FeCrV2O8 (space group No. 12); r2SCAN+U; distance to the next valence band of its spin 0.19 eV
Ca2NbWO6 (space group No. 14); r2SCAN+U; distance to the next valence band of its spin 0.04 eV
CdCl2-type CoCl2; r2SCAN+U+rVV10; distance to the next valence band of its spin 0.00 eV
FeSn2F6 (space group P-1); r2SCAN+U+rVV10; distance to the next valence band of its spin 0.66 eV